Computed values

Formula; Symmetry; Case; Theory; IP [eV]
(111) AuCO3 surface; Cmcm; -; r2SCAN meta-GGA; 6.92
(210) BaMgH3F surface; Pnma; -; r2SCAN meta-GGA; 5.16
(110) AgSnF6 surface; P-1; -; r2SCAN meta-GGA; 9.39
(001) TiSi2O6 surface; C2; -; r2SCAN meta-GGA; 8.51
Ga5IrSi3O15; P21/m; (001) surface; r2SCAN meta-GGA; 6.36
BaTa2O6; P4/mmm; (100) surface; r2SCAN meta-GGA; 5.64
(100) WO2 surface; Pna21; -; r2SCAN+U; 4.65
(001) NH4Mo3S6·NH3 surface; P-1; -; r2SCAN+rVV10; 2.70